Formula, System, Method, Remark, Result
hydroxylated α-Al2O3(0001) (15.3 bridging OH/nm²), "I atom (in HfI3; bonded to Hf; accepting an H bond from O; one of 3 alike) of the adsorbed product of the step O-H* + HfI4 → O-HfI3* + HI, coverage 0.73 per nm²", HSE06 ΔSCF on r²SCAN+rVV10 geometries, not checked against measurements; the product may have lower forms, ΔBE(I 3d5/2) vs. I bonded to Hf in HfI4(g) -2.97 eV
surface-hydroxylated m-ZrO2(-111) (4.5 OH_br/nm²), "I atom (bonded to Zr of the surface; accepting 2 H bonds from O) of reacted HI (split into I (on Zr) and H (on O)), coverage 0.75 per nm²", PBEsol ΔSCF on r²SCAN+rVV10 geometries, not checked against measurements; other products may be lower, ΔBE(I 3d5/2) vs. I bonded to H in HI(g) -3.77 eV